## In-on-Si defect in atomic layer 2 (site 3, next to 4 Si atoms) of the Si/amorphous Ti0.33Si0.67 junction, sample 4
HSE06+SOC results
segregation energy from the bulk: -0.788 eV
shift of the electron barrier: 0.370 eV

## Ga for Si in plane 3 (site 1, with 4 Si as neighbours) at a contact of amorphous Ti0.50Si0.50 on Si, sample 17
PET-MAD (a learned potential, unrelaxed) results
segregation energy from the bulk: 0.102 eV

## P_Si at the a-Ti0.50(Si,Ge)0.50/Si0.5Ge0.5 interface (wide sample 10, layer 3, site 1, nearest neighbors: 1 Ge, 3 Si)
r²SCAN (VASP, relaxed, force limit: 0.01) results
segregation energy from the bulk: -0.922 eV
shift of the electron barrier: -0.301 eV
volume added by the dopant: -9.23 Å³

## Se impurity occupying Si site 4 in atomic plane 1 of an amorphous Ti0.50(Si,Ge)0.50 contact to Si0.5Ge0.5 (sample 2, neighbouring atoms: 4 Ti, 1 Ge and 2 Si)
r²SCAN (VASP, relaxed) results
segregation energy from the bulk: -1.65 eV
shift of the electron barrier: -0.0572 eV
volume added by the dopant: 15.3 Å³

## sample 12 of the a-Ti0.50(Si,Ge)0.50/Si0.5Ge0.5 contact stack with Sb in place of Si in the amorphous layer (site 6, coordination shell of 4 Ti, 1 Ge and 1 Si)
HSE06+SOC results
segregation energy from the bulk: -0.786 eV
shift of the electron barrier: -0.0196 eV

## substitutional aluminum impurity at the Si0.5Ge0.5/amorphous Ti0.33(Si,Ge)0.67 junction (sample 4, atomic plane 2, germanium site 4, adjacent to 1 titanium, 3 germanium and 1 silicon atoms)
r²SCAN (VASP, relaxed) results
segregation energy from the bulk: -0.884 eV
shift of the electron barrier: 0.292 eV
volume added by the dopant: -0.529 Å³

## Se for Si in plane 1 (site 3, with 4 Ti and 2 Si as neighbours) at a contact of amorphous Ti0.50Si0.50 on Si, sample 14
HSE06+SOC results
segregation energy from the bulk: -1.54 eV
shift of the electron barrier: -0.0672 eV

## B-on-Si defect in atomic layer 3 (site 1, next to 4 Si atoms) of the Si/amorphous Ni0.50Si0.50 junction, sample 1
r²SCAN (VASP, relaxed) results
segregation energy from the bulk: -0.395 eV
shift of the electron barrier: 0.396 eV
volume added by the dopant: -9.17 Å³

## As for Ge in plane 2 (site 2, with 4 Ge as neighbours) at a contact of amorphous Ti0.50Ge0.50 on Ge, sample 1
HSE06+SOC results
segregation energy from the bulk: -0.676 eV
shift of the electron barrier: -0.226 eV

## S for Ge in the film (site 1, with 5 Ti and 1 Ge as neighbours) at a contact of amorphous Ti0.50(Si,Ge)0.50 on Si0.5Ge0.5, sample 13
PET-MAD (a learned potential, unrelaxed) results
segregation energy from the bulk: -2.24 eV

## P for Si in plane 3 (site 1, with 4 Si as neighbours) at a contact of amorphous Ti0.50Si0.50 on Si, wide sample 1
HSE06+SOC results
segregation energy from the bulk: -0.501 eV
shift of the electron barrier: -0.150 eV

## boron dopant replacing silicon at film site 2, next to 4 Ti and 4 Si atoms, in sample 3 of an amorphous Ti0.50Si0.50 contact to silicon
PET-MAD (a learned potential, unrelaxed) results
segregation energy from the bulk: -0.48 eV

## Sn for Si in plane 2 (site 1, with 1 Ge and 3 Si as neighbours) at a contact of amorphous Ti0.50(Si,Ge)0.50 on Si0.5Ge0.5, sample 13
r²SCAN (VASP, relaxed) results
segregation energy from the bulk: 0.0361 eV
shift of the electron barrier: 0.00847 eV
volume added by the dopant: 7.38 Å³

## substitutional Ga on Si site 1 (2 Ge and 2 Si neighbors) in layer 4 of the a-Ti0.33(Si,Ge)0.67/Si0.5Ge0.5 interface (sample 3)
r²SCAN (VASP, unrelaxed) results
segregation energy from the bulk: 0.0994 eV
shift of the electron barrier: 0.916 eV

## Sb for Si in plane 3 (site 1, with 4 Si as neighbours) at a contact of amorphous Ti0.62Si0.38 on Si, sample 2
r²SCAN (VASP, relaxed) results
segregation energy from the bulk: -0.443 eV
shift of the electron barrier: -0.420 eV
volume added by the dopant: 6.31 Å³

## Al in a void of the film (site 2, with 1 Mo and 5 Si as neighbours) at a contact of amorphous Mo0.33Si0.67 on Si, sample 3
HSE06+SOC results
segregation energy from the bulk: -1.23 eV
shift of the electron barrier: -0.0387 eV